DFT results

HSE run on Cu3PS4 (Pmn21) finished: calculated largest spacing between adjacent energy levels near the Fermi level = 2.280 eV, calculated energy gap between occupied and unoccupied states = 2.280 eV